| Crystal | System | Functional | Remark | Result |
|---|---|---|---|---|
| TiO₂/SiO₂ superlattice (anatase structure, (001) orientation) | 5/1 cation-plane stacking, zero stress, I4̄m2 symmetry | DD-PBE0 on r2SCAN+rVV10 geometries | not checked against measurements; functionals give different space groups | computed E_gap 3.19 eV |
| Y/H co-doped Hf₀.₅Zr₀.₅O₂ (antipolar o-phase, Pbca, 6.25% Y on cation sites, 3.12% H on anion sites) | zero external stress, random alloy modelled by one Hf₁₅Zr₁₅Y₂O₆₂H₂ SQS | HSE06 on r2SCAN+rVV10 geometries | not checked against measurements | computed E_gap (counting any defect levels) 5.55 eV |
| P42/nmc tetragonal Hf₀.₂₅Zr₀.₇₅O₂, Al on 12.5% of cation sites, compensating O vacancies on 3.12% of O sites | zero external stress, random alloy modelled by one Zr₂₁Hf₇Al₄O₆₂ SQS | GGA-PBEsol | not checked against measurements; the tetragonal cell is distorted, and is tetragonal only on average | computed E_gap (counting any defect levels) 3.80 eV |
| layered hexagonal (held flat) Al0.75Sc0.25N with As on 8.33% of the anion sites | stress-free, one quasi-random Al36Sc12N44As4 cell | GGA-PBEsol | the same calculation in HSE06 missed its lab check | computed E_gap (counting any defect levels) 0.98 eV |